DFT results

WP in I41md by r2SCAN meta-GGA → resistivity times mean free path, ρλ (in the basal plane) 11.13 10⁻¹⁶ Ω m², resistivity times mean free path, ρλ (along c) 9.373 10⁻¹⁶ Ω m², energy relative to the Pnma structure 11.41 meV/atom
BaAl2Si2 in P-3m1 by DFT (PBEsol) → resistivity times mean free path, ρλ (in the basal plane) 47.65 10⁻¹⁶ Ω m², resistivity times mean free path, ρλ (along c) 98.07 10⁻¹⁶ Ω m², Poisson's ratio (Hill average) 0.261, longitudinal speed of sound in a polycrystal 5.487 km/s, transverse speed of sound in a polycrystal 3.119 km/s, elastic Debye temperature 359.8 K
LaNiN in P42/mmc by DFT (PBEsol) → resistivity times mean free path, ρλ (in the basal plane) 31.22 10⁻¹⁶ Ω m², resistivity times mean free path, ρλ (along c) 30.39 10⁻¹⁶ Ω m², Poisson's ratio (Hill average) 0.344, longitudinal speed of sound in a polycrystal 5.244 km/s, transverse speed of sound in a polycrystal 2.560 km/s, elastic Debye temperature 340.0 K
LaZnSi in P-6m2 by r2SCAN meta-GGA → resistivity times mean free path, ρλ (in the basal plane) 17.28 10⁻¹⁶ Ω m², resistivity times mean free path, ρλ (along c) 21.44 10⁻¹⁶ Ω m²
NiRu2 in P-3m1 by r2SCAN meta-GGA → resistivity times mean free path, ρλ (in the basal plane) 3.898 10⁻¹⁶ Ω m², resistivity times mean free path, ρλ (along c) 5.617 10⁻¹⁶ Ω m²
W2RuAl in I4/mmm by DFT (PBEsol) → resistivity times mean free path, ρλ (in the basal plane) 7.574 10⁻¹⁶ Ω m², resistivity times mean free path, ρλ (along c) 12.60 10⁻¹⁶ Ω m²
TaMo2W3 in P4/mmm by DFT (PBEsol) → resistivity times mean free path, ρλ (in the basal plane) 8.306 10⁻¹⁶ Ω m², resistivity times mean free path, ρλ (along c) 8.633 10⁻¹⁶ Ω m², Poisson's ratio (Hill average) 0.304, longitudinal speed of sound in a polycrystal 5.359 km/s, transverse speed of sound in a polycrystal 2.844 km/s, elastic Debye temperature 376.7 K
SrZn3Al in I4mm by DFT (PBEsol) → resistivity times mean free path, ρλ (in the basal plane) 10.55 10⁻¹⁶ Ω m², resistivity times mean free path, ρλ (along c) 11.95 10⁻¹⁶ Ω m², Poisson's ratio (Hill average) 0.296, longitudinal speed of sound in a polycrystal 4.259 km/s, transverse speed of sound in a polycrystal 2.292 km/s, elastic Debye temperature 280.8 K